Formula & Theory & Remark & Reaction enthalpy at 298 K [kJ/mol] \\
\hline
gas-phase protolysis Pt(CH3)3Cp + HCOOH → Pt(HCOO)(CH3)3 + CpH & PW6B95-D3(BJ)//ωB97X-D3(BJ) & the same calculation in ωB97M-V missed its lab check on transition metals' reaction enthalpies & 50.1 \\